First-principles data

At the DFT-PBEsol level, a (100) film of TaWMo (about 13 Å thick, with Nb for the outermost Mo) shows a work function of 4.2 eV.
At the DFT-HSE06 level, Pt incorporated on the Al sublattice (Pt_Al) in Al2Pd [Fm-3m] (sublattice concentration 1/32) (remark: doubtful) shows a substitution energy of 0.4 eV.
According to vdW-DF-cx, SbSiTe2Y4 [P2/m] has a density of states within about 0.4 eV of the Fermi level of 0.287 states/eV per atom.
According to DFT-r2SCAN, the (101) face of RuSc2Zn2 [I4/mmm] (6.3 Å thick film) has a surface energy of 1.7 J/m2.
At the HSE12s level, the (101) face of Au4PtY5 [P4/mmm] (3.5 Å thick film) shows a work function of 3.6 eV.
According to optB88-vdW, I incorporated on the S sublattice (I_S) (site 2 of 6) in S3Sc2 [P-1] (sublattice concentration 1/24) has a calculated widest gap near the Fermi level of 1.310 eV and a calculated gap between filled and empty levels of 0.000 eV. In experiments on undoped S3Sc2 (Fddd), the band gap is 2.8 eV.
At the r2SCAN+rVV10 level, the (110) face of Cr8W [I4/mmm] (6.1 Å thick film) (remark: doubtful: it includes the strain energy of another functional's geometry) shows a surface energy of 4.0 J/m2.
According to DFT-r2SCAN, Fe2O7P2 [C2/m] has a lattice constant a of 6.523 Å, a lattice constant b of 8.020 Å and a lattice constant c of 4.700 Å.
According to PET-MAD-S 1.6 (machine-learned potential), Ca6IrSr2 [Fm-3m] has a longitudinal speed of sound in a polycrystal of 3.604 km/s, a transverse speed of sound in a polycrystal of 2.030 km/s and an elastic Debye temperature of 194.1 K.
According to WC, Al substituting for Ge in Zr2TiGeO8 [P2] (1 in 4) has a calculated widest gap near the Fermi level of 2.459 eV and a calculated gap between filled and empty levels of 0.539 eV.
According to DFT (LDA), SnGeSTe [Pm] has a calculated band gap of 0.4 eV.
At the PET-OMat-S (machine-learned potential) level, Ce2FeGe4Mn3 [C222] shows an elastic Debye temperature of 324.8 K.
At the HISS level, the (11-20) face of AuSbSn2 [R-3m] (6.3 Å thick film) shows a work function of 4.4 eV.
According to r2SCAN+rVV10+SOC, Ag2La4O [I4/mmm] has a density of states within about 0.4 eV of the Fermi level of 0.838 states/eV per atom.
At the DFT-r2SCAN level, the (001) face of BaIrP [Cmce] (11.5 Å thick film) shows a mean distance to the nearest neighbour of 2.576 Å, a distance between the film's outermost nuclei of 10.20 Å and a shortest distance between two atoms of 2.156 Å.
According to r2SCAN+rVV10, the (001) face of Ru2Si [C2/m] (10.8 Å thick film) has a density of states within about 0.2 eV of the Fermi level of 0.657 states/eV per atom.
At the DFT-PBEsol level, the (0001) face of Cu3Mg3Y [P6_3/m] (10.9 Å thick film) shows a density of states within about 0.2 eV of the Fermi level of 0.539 states/eV per atom.
According to PET-OMat-S (machine-learned potential), the (11-20) face of LaNiSi2 [R-3m] (3.9 Å thick film) has a surface energy of 1.2 J/m2.
At the DFT-r2SCAN level, the (101) face of Ba4Ca5Sr4 [I4/m] (11.0 Å thick film) shows a surface energy of 0.4 J/m2.
According to DFT-HSE06, Hf2NZr [Pnna] has a density of states within about 0.4 eV of the Fermi level of 0.397 states/eV per atom.
According to DFT-HSE06, the neutral C vacancy (V_C) (site 5 of 7) in C7Hf3Nb3Ta [Cm] (supercell of 42 atoms) has a density of states within about 0.4 eV of the Fermi level of 0.217 states/eV per atom.
At the PET-MAD-S 1.6 (machine-learned potential) level, Cd substituting for Al (next to 6 Al, 2 Nb and 4 Ti) in Ti4NbAl5 [Cm] (1 in 15) shows a substitution energy of 1.0 eV.
At the DFT-PBEsol level, the (110) face of Ga2PdRu [Fm-3m] (10.7 Å thick film) shows a surface energy of 1.3 J/m2.
At the OFR2 level, CmAs [Fm-3m] shows a density of states within about 0.2 eV of the Fermi level of 0.175 states/eV per atom, a mean Fermi velocity of 4.976 10⁵ m/s, a spin polarisation near the Fermi level of 16.61 % and a largest spin moment on one atom of 6.789 μB.
According to DFT-r2SCAN, the (100) face of Al4CoGd2Ge2 [I4/mmm] (4.1 Å thick film) has a net moment of 1.8 μB/atom.
At the DFT-r2SCAN level, the (001) surface of FeAs4 [C2/m] (18.6 Å film) (remark: doubtful: it includes the strain energy of another functional's geometry) shows a surface energy of 1.4 J/m2.
At the rev-vdW-DF2 level, the (100) face of Pd6SiZn [I4/mmm] (6.1 Å thick film) (remark: doubtful: it includes the strain energy of another functional's geometry) shows a surface energy of 1.6 J/m2.
According to DFT-PBEsol, a neutral Ge vacancy (site 2 of 2) in Si4C3Ge [Pm] (32-atom cell, from the pure elements) has a defect formation energy of 0.0 eV.
According to r2SCAN+SOC, C4MoSiW2 [P3m1] has an energy of formation of 0.3 eV/atom.
According to DFT-HSE06, the neutral Na vacancy (V_Na) (site 1 of 2) in CdNa2O4Pb [P2/m] (32-atom supercell, referenced to the pure elements) (remark: doubtful: it includes the strain energy of another functional's geometry) has a defect formation energy of 4.7 eV.
According to DFT-r2SCAN, Ga substituting for Zn in Mg5Ag5Zn2 [C2/m] (1 in 6) has a lattice constant a of 7.959 Å, a lattice constant b of 4.582 Å, a lattice constant c of 12.22 Å, a mean distance from the doped site to its 11 nearest neighbours of 2.890 Å and a change in volume per atom of 0.218 %.
According to DFT-HSE06, S incorporated on the P sublattice (S_P) (site 5 of 5) in Al2In4P5Sb [P1] (sublattice concentration 1/10) has a calculated widest gap near the Fermi level of 0.989 eV and a calculated gap between filled and empty levels of 0.000 eV.